DFT-PBEsol predicts that AlGaO3 (space group Cm) ((001)-plane biaxial strain: +2%, cell clamped out of plane) has an average nearest-neighbor distance of 1.844 Å, a min. O–1NN distance of 1.789 Å and a longest O bond length in the first coordination shell of 2.118 Å.